the reaction Ir(MeCp)(chd)* → Ir(cyclo[CH2CHCHCHCHCH])(MeCp)* + H* on Ir(211) precovered with 1.6 (MeCp) per nm², 1.82 nm² cell, chd: 1,3-cyclohexadiene | rev-vdW-DF2 (remark: this method missed its lab check on clean surfaces' barriers; the clean surface's value is doubtful; it binds differently on the clean surface) | difference in gas-referenced transition-state energy between the covered and clean surfaces (covered − clean) 1.70 eV
elementary step CH$_{3}$OH* → CH$_{2}$OH* + H* on Cl-covered Mo(110) with 8.9 preadsorbed Cl atoms per nm², slab area 1.12 × 10⁻¹⁴ cm² per cell | r2SCAN+rVV10//rev-vdW-DF2 (remark: the same calculation in rev-vdW-DF2 missed its lab check on clean surfaces' barriers; the layer rearranges into a higher form than its reference, and a lower one may exist; it binds differently on the clean surface) | difference in gas-referenced transition-state energy between the covered and clean surfaces (covered − clean) 1.43 eV
Si$_{2}$Cl$_{6}$(a) → SiCl$_{2}$SiCl$_{3}$(a) + Cl(a) on Si-terminated Mo$_{3}$Si(110) predosed to a coverage of 5.9 Br atoms/nm², slab area 1.35 × 10⁻¹⁴ cm² per cell | rev-vdW-DF2 (remark: this method missed its lab check on clean surfaces' barriers; DFT didn't follow the whole path; it binds differently on the clean surface; the clean surface's value is doubtful) | difference in gas-referenced transition-state energy between the covered and clean surfaces (covered − clean) 1.47 eV
Si$_{3}$H$_{8}$* → SiH$_{3}$SiH$_{2}$* + SiH$_{3}$* step on a mixed Ni/Si-terminated NiSi(111) slab carrying 1.3 co-adsorbed iPr-amd per nm², 1.54 nm² cell, iPr-amd: N,N'-diisopropylacetamidinate | RPBE//rev-vdW-DF2 (remark: the layer rearranges into a higher form than its reference, and a lower one may exist; the clean surface's cell may differ in width) | difference in gas-referenced transition-state energy between the covered and clean surfaces (covered − clean) 1.02 eV
dissociation of adsorbed HCOOH into adsorbed HCO and adsorbed OH on Ru(0001) bearing 2.5 acetylacetonate ligands per nm², 1.59 nm² cell, acac: acetylacetonate | r2SCAN+rVV10//rev-vdW-DF2 (remark: the same calculation in rev-vdW-DF2 missed its lab check on clean surfaces' barriers; the clean surface's cell may differ in width) | difference in gas-referenced transition-state energy between the covered and clean surfaces (covered − clean) 0.09 eV
the reaction Si2Cl6* → 2 SiCl3* on Si-terminated PtSi(011) (axes b < a < c) precovered with 17.7 Pt per nm², 1.58 nm² cell | RPBE//rev-vdW-DF2 (remark: a lower path, on which other bonds change too, may exist; only an estimate, as no saddle converged; it binds differently on the clean surface; the clean surface's value is doubtful) | difference in gas-referenced transition-state energy between the covered and clean surfaces (covered − clean) 0.25 eV
SiH$_{2}$Cl$_{2}$* → SiH$_{2}$Cl* + Cl* on Si-terminated NiSi$_{2}$(111) with 8.7 Cl nm⁻² preadsorbed, slab area 1.15 × 10⁻¹⁴ cm² per cell | r2SCAN+rVV10//rev-vdW-DF2 (remark: the same calculation in rev-vdW-DF2 missed its lab check on clean surfaces' barriers; the barrier may be too high, as the path starts above the reactants' lowest state; the surface itself rearranges; the layer rearranges into a higher form than its reference, and a lower one may exist; it binds differently on the clean surface) | difference in gas-referenced transition-state energy between the covered and clean surfaces (covered − clean) 2.79 eV
adsorbed HCOOH → adsorbed COOH + adsorbed H on Rh(111) bearing 2.5 Me-amd ligands per nm², 1.57 nm² cell, Me-amd: N,N'-dimethylacetamidinate | r2SCAN+rVV10//rev-vdW-DF2 (remark: the same calculation in rev-vdW-DF2 missed its lab check on clean surfaces' barriers; the barrier may be too high, as the path starts above the reactants' lowest state; the slab's lower magnetic state isn't used; the clean surface's value is doubtful; the clean surface's cell may differ in width) | difference in gas-referenced transition-state energy between the covered and clean surfaces (covered − clean) -0.22 eV
HF* → F* + H*, IrAl(110), Al/Ir-terminated, 11.7 F·nm⁻² pre-adsorbed, slab area 1.02 × 10⁻¹⁴ cm² per cell | optB88-vdW//rev-vdW-DF2 (remark: the same calculation in rev-vdW-DF2 missed its lab check on clean surfaces' barriers; the layer has a lower arrangement that the search missed; the surface itself rearranges; counts from the reactant's rearranged layer; the top may be too high, as its layer is in a higher form than the reactant's; may include a further rebuilding of the surface) | difference in gas-referenced transition-state energy between the covered and clean surfaces (covered − clean) 0.35 eV
elementary step Al(CH$_{3}$)$_{2}$Cl* → Al(CH$_{3}$)Cl* + CH$_{3}$* on the Al/Sc termination of Al$_{3}$Sc(111) in the presence of 10.3 preadsorbed Sc atoms/nm², slab area 1.16 × 10⁻¹⁴ cm² per cell | rev-vdW-DF2 (remark: this method missed its lab check on clean surfaces' barriers; the barrier may be too high, as the path starts above the reactants' lowest state; the clean surface's value is doubtful) | difference in gas-referenced transition-state energy between the covered and clean surfaces (covered − clean) -1.32 eV
reaction OH* → H* + O* on Ni-terminated δ-Ni2Si(100) (axes b < a < c) precovered with 13.4 Si per nm², slab area 1.05 × 10⁻¹⁴ cm² per cell | r2SCAN+rVV10//rev-vdW-DF2 (remark: the same calculation in rev-vdW-DF2 missed its lab check on clean surfaces' barriers; the barrier may be too high, as the path starts above the reactants' lowest state) | difference in gas-referenced transition-state energy between the covered and clean surfaces (covered − clean) -1.08 eV
reaction Al(CH3)2Cl* → Al(CH3)Cl* + CH3* on Al/Ni-terminated NiAl(110) precovered with 2.4 dmap per nm², 1.64 nm² cell, dmap: 1-dimethylamino-2-propoxide | optB88-vdW//rev-vdW-DF2 (remark: the same calculation in rev-vdW-DF2 missed its lab check on clean surfaces' barriers; the layer has a lower arrangement that the search missed; the barrier may be too high, as the path starts above the reactants' lowest state; the layer rearranges into a higher form than its reference, and a lower one may exist; the clean surface's cell may differ in width) | difference in gas-referenced transition-state energy between the covered and clean surfaces (covered − clean) 0.56 eV
SiH$_{4}$* → SiH$_{3}$* + H* on Co/Si-terminated CoSi(100) with 4.3 preadsorbed PF$_{3}$ per nm², slab area 1.17 × 10⁻¹⁴ cm² per cell | RPBE//rev-vdW-DF2 (remark: the clean surface's value is doubtful) | difference in gas-referenced transition-state energy between the covered and clean surfaces (covered − clean) 0.38 eV
bond scission RuCl4* → RuCl3* + Cl* on Ru/Si-terminated CsCl-structure RuSi(110) bearing 4.1 coadsorbed N(CH3)2 per nm², supercell area of 0.97 nm² | r2SCAN+rVV10//rev-vdW-DF2 (remark: the same calculation in rev-vdW-DF2 missed its lab check on clean surfaces' barriers; the saddle has no imaginary mode on a rigid slab; the surface itself rearranges; the layer rearranges into a higher form than its reference, and a lower one may exist; may be bound too weakly, as this method favours another spin) | difference in gas-referenced transition-state energy between the covered and clean surfaces (covered − clean) 2.98 eV
the reaction SiH4* → SiH3* + H* on Si-terminated tetragonal MoSi2(112) precovered with 2.4 (CH3)3CN per nm², 1.65 nm² cell | rev-vdW-DF2 (remark: this method missed its lab check on clean surfaces' barriers; the clean surface's cell may differ in width) | difference in gas-referenced transition-state energy between the covered and clean surfaces (covered − clean) 0.51 eV
reaction CoCp(CO)2* → Co(cyclo[CCHCHCHCH])(CO)2* + H* on Si-terminated CoSi2(111) precovered with 8.1 Cl per nm², slab area 1.49 × 10⁻¹⁴ cm² per cell | optB88-vdW//rev-vdW-DF2 (remark: the same calculation in rev-vdW-DF2 missed its lab check on clean surfaces' barriers; the surface itself rearranges; the layer rearranges into a higher form than its reference, and a lower one may exist; it binds differently on the clean surface) | difference in gas-referenced transition-state energy between the covered and clean surfaces (covered − clean) 2.22 eV
reaction Al(CH3)* → Al* + CH3* on Al-terminated Al3Ta(110) precovered with 9.3 C per nm², slab area 1.4 × 10⁻¹⁴ cm² per cell | r2SCAN+rVV10//rev-vdW-DF2 (remark: the same calculation in rev-vdW-DF2 missed its lab check on clean surfaces' barriers; the layer has a lower arrangement that the search missed; the surface itself rearranges; counts from the reactant's rearranged layer; the top may be too high, as its layer is in a higher form than the reactant's; the search may have missed a lower arrangement of the layer; may include a further rebuilding of the surface; it binds differently on the clean surface; the top lies below the separated reactants or products) | difference in gas-referenced transition-state energy between the covered and clean surfaces (covered − clean) -1.66 eV